Ca4GaSn (No. 123) by PET-MAD-S 1.6 (machine-learned potential) (remark: without LO-TO splitting) => maximum zone-center phonon frequency (no LO-TO splitting) 193 1/cm
CrCu2Pd (No. 123), on the lattice of CrPt2Pd by HSE12 (remark: without LO-TO splitting) => maximum zone-center phonon frequency (no LO-TO splitting) 206 1/cm
AgCu2InSe4 (No. 121) by r2SCAN (remark: without LO-TO splitting) => maximum zone-center phonon frequency (no LO-TO splitting) 216 1/cm
MgSc2HfO6 (No. 148) by PBEsol (remark: without LO-TO splitting) => maximum zone-center phonon frequency (no LO-TO splitting) 651 1/cm
Ta3Mo5 (No. 229) by r2SCAN (remark: without LO-TO splitting) => maximum zone-center phonon frequency (no LO-TO splitting) 248 1/cm
NbMoAl10 (No. 149) by PBEsol (remark: without LO-TO splitting) => maximum zone-center phonon frequency (no LO-TO splitting) 394 1/cm
Zr2Ni2Sn (Cmmm), +0.75% biaxial strain in the (010) plane by PBEsol (remark: without LO-TO splitting) => maximum zone-center phonon frequency (no LO-TO splitting) 254 1/cm
HfSiGe2O8 (No. 12) by r2SCAN (remark: without LO-TO splitting) => maximum zone-center phonon frequency (no LO-TO splitting) 851 1/cm
Cd5SSe4 (R3m) by r2SCAN (remark: without LO-TO splitting) => maximum zone-center phonon frequency (no LO-TO splitting) 276 1/cm
InGa4AlN6 (No. 156) by PBEsol (remark: without LO-TO splitting) => maximum zone-center phonon frequency (no LO-TO splitting) 760 1/cm
Ti2PdNi3Al2 (No. 115) by PBEsol (remark: without LO-TO splitting) => maximum zone-center phonon frequency (no LO-TO splitting) 343 1/cm
CaMg2Ag2 (I4/mmm) by PET-MAD-S 1.6 (machine-learned potential) (remark: without LO-TO splitting) => maximum zone-center phonon frequency (no LO-TO splitting) 282 1/cm
RbZnAs (No. 194) by GAM (remark: without LO-TO splitting) => maximum zone-center phonon frequency (no LO-TO splitting) 191 1/cm
delta-AuSn, -1% uniaxial strain along [0001] by HSE12 (remark: without LO-TO splitting) => maximum zone-center phonon frequency (no LO-TO splitting) 165 1/cm
ScAuAg (No. 107), -1% uniaxial strain along [110] by PET-MAD-S 1.6 (machine-learned potential) (remark: without LO-TO splitting) => maximum zone-center phonon frequency (no LO-TO splitting) 218 1/cm
Sb4AlNAs4 (I-4), +1% uniaxial strain along [110], other dimensions held by PBEsol (remark: without LO-TO splitting) => maximum zone-center phonon frequency (no LO-TO splitting) 382 1/cm